cinnabar-type CdTe (P3121, No. 152), +0.5% axial strain in the [1-100] direction by DFT-LDA -> E_strain -4.950 meV/atom, σ (uniaxial, tension positive) 0.199 GPa
rhombohedral Li4NCl (R-3m, No. 166), (0001) plane strained biaxially by -1% by DFT-LDA -> atomic volume 11.8 Å³/atom